| formula | space group | system | functional | remark | top optical phonon [cm⁻¹] |
|---|---|---|---|---|---|
| β-PbO | - | under biaxial strain of -0.5% in the (100) plane | rVV10 | without LO-TO splitting | 391 |
| ScCu3In2O6 | P-3m1 | - | r²SCAN | without LO-TO splitting | 736 |
| Y2Rh2In | Immm, orthorhombic | - | PET-OMat-S (machine-learned potential) | without LO-TO splitting | 187 |
| Hf2ZrSnSe8 | P3m1, trigonal | sheared by +3.6% between the [11-20] and [0001] axes | PET-OMat-S+D3(BJ) (machine-learned potential) | without LO-TO splitting | 263 |
| PbHgSTe | Pmm2, orthorhombic | - | SOGGA | without LO-TO splitting | 225 |
| AgCuCdSnTe4 | I-4, tetragonal | - | r²SCAN | without LO-TO splitting | 182 |
| Au2AgCoIn2 | P-4m2, tetragonal | - | HSE | not the ground state; without LO-TO splitting | 159 |
| CdZn3Te4 | P3m1, trigonal | - | r²SCAN | without LO-TO splitting | 191 |
| KLaTi2O6 | C2/m | +2% uniaxial strain along [010] | GGA-PBEsol | without LO-TO splitting | 829 |
| YSeI | Pmmn | on the lattice of YSI | rVV10 | without LO-TO splitting | 255 |
| Ag2CdSnS2Se2 | Fmm2, orthorhombic | - | SevenNet-l3i5 (machine-learned potential) | without LO-TO splitting | 284 |
| Ca3Cu2Zn2P4 | P-3m1, trigonal | uniaxially strained by -1.5% along [0001] | GGA-PBEsol | without LO-TO splitting | 317 |